Computed values

Calculations on V3BC (Cmcm) with DFT-LDA (remark: doubtful: it includes the strain energy of another functional's geometry) yield an energy of mixing ΔE_mix (reference states: V3C2 and V3B2, both in space group Cmcm) of -147.3 meV per atom.